{"formula": "layered hexagonal (held flat) Al0.67Sc0.33N with Ti on 18.8% of the cation sites and compensating vacancies on 6.25% of the cation sites", "case": "stress-free, one quasi-random Al20Sc16Ti9N48 cell", "xc": "LDA", "remark": "not checked against measurements", "lattice constant a [Å]": 3.444, "lattice constant c [Å]": 4.256}